compound	case	method	remark	log10 of net reaction events per site per second at 150 °C, disregarding competing reactions	log10 of net reaction events per site per second at 250 °C, disregarding competing reactions	log10 of net reaction events per site per second at 350 °C, disregarding competing reactions
amorphous SiO2 with 4.1×10¹⁴ OH/cm²	reaction O-H* + HfCl4 → O-HfCl3* + HCl at a full inhibitor layer of 2,2,6,6-tetramethyl-3,5-heptanedione (enol) (bound by Hthd + OH* → C11H19O2* + H2O; 1.4 per nm²), surface cell area 1.45 nm², p = 10 Pa	transition-state theory on optB88-vdW//r2SCAN+rVV10	not checked against measurements; a higher saddle may lie on the way; an unconfirmed saddle; one patch of a glass that a learned potential made; the reference layer relaxed to a lower form; the slab has a lower form; with estimated vibrations	3.6	2.8	2.2